First-principles data

Crystal & Symmetry & Theory & Formation energy from the elements [eV/atom] \\
\hline
Y2Pd9Zn & P4/mmm & DFT-r2SCAN & -0.68 \\
GaCr2V2S8 & Imm2 & DFT-r2SCAN & -1.05 \\
CaLa3Mg & C2/m & DFT-r2SCAN & -0.02 \\
YNiSi & P-6m2 & DFT-r2SCAN & -0.81 \\